B2GP-PLYP-D3(BJ)//ωB97X-D3(BJ) predicts that the gas-phase dissociative electron attachment e⁻ + GeCp(OH) → Ge(OH) + Cp⁻ (remark: not checked against measurements) has a reaction threshold energy from thermochemistry at 0 K of 1.08 eV.